DFT results

Formula & Case & Method & Remark & Shortest distance from the molecule's O to the surface's Ti [Å] & Height of the precursor's Ru above the undisturbed layer's top heavy atom [Å] & Net Bader charge of the adsorbed molecule [e] \\
\hline
bare (100) face of TiN & tricarbonyl(trimethylenemethane)ruthenium adsorbed on a full inhibitor layer of 1,3-diisopropylimidazol-2-ylidene (bound by IiPr → C9H15N2* + ½ H2; 1.7 per nm²), 1.78 nm² cell & r²SCAN+rVV10 & its electronic state is in doubt & 2.45 & 0.7 & -0.11 \\